Calculated properties

PET-OMat-S (machine-learned potential) predicts that In4Al3P3As4 [#160] (+1% (0001) biaxial strain) has an atomic volume of 25.9 Å^3/atom.
GGA-PBEsol gives Sr2ZrSnO6 [#87] (uniaxial strain ε = +0.8% along [001]) a lowest zone-center optical phonon frequency (negative if imaginary) of -71.05 1/cm, an ε∞ (isotropic average) of 4.377, a directionally averaged long-wavelength refractive index of 2.092 and a Δn (ne − no) of 0.033.